crystal; space group; system; theory; lowest ω_opt(Γ) (< 0 if imaginary) [1/cm]
wurtzite cadmium sulphide; -; (10-10)-plane biaxial strain: -1%; Stillinger-Weber (force field); 97.05
Al1 B2 In1 N4; Pm; -; PET-OMat-S (machine-learned potential); 93.84